First-principles data

NaPuCl4 (P4/mmm) was studied in r2SCAN+U, where its Pu 6d electron count per atom (filled states) equals 1.7, its Pu 5f electron count per atom (filled states) equals 5.2, its plutonium 5f band centre (filled states only, valence band top at zero) equals -0.83 eV, its Cl 3p electron count per atom (filled states) equals 5.5 and its chlorine 3p band centre (filled states only, valence band top at zero) equals -2.75 eV. Co₂BaB₂ (I4/mmm) was studied in r²SCAN, where its Ba 5p electron count per atom (filled states) equals 5.9, its EF-referenced center of mass of the occupied Ba 5p partial DOS equals -13.63 eV, its Co 3d electron count per atom (filled states) equals 7.9, its EF-referenced center of mass of the occupied Co 3d partial DOS equals -2.22 eV, its B 2p electron count per atom (filled states) equals 2.7 and its EF-referenced center of mass of the occupied B 2p partial DOS equals -3.19 eV.